Crystal & Symmetry & Case & Method & Remark & ⁶³Cu anisotropic hyperfine constant b (A∥ = a + 2b) [MHz] \\
\hline
C & Fd-3m & Cu_C center, charge 0, spin 3/2, about Td symmetry, nucleus: Cu with 4 C at 1.79 Å, part of the defect and with the most spin & DFT-HSE06 & transition-metal guests' couplings missed their lab check; the orbital term is left out, and may be large & 0.00 \\
anatase (TiO2) & - & Cu_Ti center, charge +1, spin 2, about Cs symmetry, nucleus: Cu with 6 O at 1.94 to 2.04 Å, part of the defect and with the most spin & DFT-HSE06 & transition-metal guests' couplings missed their lab check; a lower, rearranged state exists; the orbital term is left out, and may be large & 4.48 \\
wurtzite GaN & P63mc & Cu on Ga's site, charge +1, spin 3/2, about C3v symmetry, nucleus: Cu with 4 N at 1.96 Å, part of the defect and with the most spin & PBEsol on HSE06 geometries & transition-metal guests' couplings missed their lab check; the orbital term is left out, and may be large & 0.94 \\
4H-SiC & - & Cu_Si center, 4H polytype, charge -1, spin 1, on the hexagonal site of Si, about C3v symmetry, nucleus: Cu with 4 C at 2.00 to 2.03 Å, part of the defect and with the most spin & DFT-HSE06 & transition-metal guests' couplings missed their lab check; not fully relaxed; the orbital term is left out, and may be large & -52.3 \\